Zr2I3Br in Pmn21, #31 by r2SCAN+rVV10 → total magnetic moment per atom 0.0 μB/atom
Al2(HPO3)3 in P63/m, #176, gap: G0W0 by the Bethe-Salpeter equation (on r2SCAN's bands, from G0W0's gap) → calculated excitation energy of the lowest bright exciton (using the G0W0 quasiparticle gap) 9.10 eV
Tl3VO4 in P-3, #147 by r2SCAN+rVV10 → electron effective mass for density of states calculations 3.88 m₀, effective electron mass m_n* in the direction of lowest mass 1.13 m₀, m*_e along the heaviest axis 1.64 m₀, splitting between the lowest and next conduction bands at the conduction band minimum 0.19 eV, hole density-of-states effective mass 1.59 m₀, m_h* along the lightest direction 0.82 m₀
RbAg(IO3)4 in C2 by r2SCAN → formation energy from the elements -0.4 eV/atom